DFT results

- Hf$_{3}$InB$_{4}$ in P$\bar{6}$m2, #187: r2SCAN volume 12.9 Å³/atom